First-principles data

YU2O6 in Imm2 | r2SCAN+U shifted to the HSE06 gap | computed absorption onset relative to the band gap 0.14 eV | direct absorption onset at α = 10 μm⁻¹ 1.87 eV | direct absorption coefficient at 589 nm 9.8 per μm | photovoltaic efficiency limit of a 0.5 μm film from direct optical transitions 22.5 %
monoclinic SrHfGe2O7 in C2, monoclinic | HSE06 | computed E_gap 5.69 eV